Simulation summary

Task: estimate the optB88-vdW//rev-vdW-DF2 result for the reaction CCO* → C2* + O* on Ru(0001) (remark: the same calculation in rev-vdW-DF2 missed its lab check).
Answer: activation energy from the adsorbed reactant 2.05 eV

Q: What does RPBE//rev-vdW-DF2 give for the reaction Mo(C6H6)(CO)3* → Mo(cyclo[CCHCHCHCHCH])(CO)3* + H* on Mo(110) precovered with 11.4 O per nm² (surface cell area 1.75 nm²) (remark: the layer rearranges into a higher form than its reference, and a lower one may exist; the layer has a lower arrangement that the search missed; the reactant is unbound in this method, so this means little)?
A: The activation energy from the adsorbed reactant is 1.91 eV.